Computed values

Within r²SCAN+rVV10, the reaction AsHC(CH3)3* → AsH* + H* + CH2C(CH3)2(g) (β-hydride elimination; the group's β H atom goes to a surface Ge atom that is two bonds from its site) at the two atoms of one dimer (Ge-AsHC(CH3)3 and Ge-H) on clean Ge(001)-(2×1) apart from the reaction site (2.56 nm² simulation cell) is found to have a H-Ge bond length of the newly formed bond in the product of 1.55 angstrom.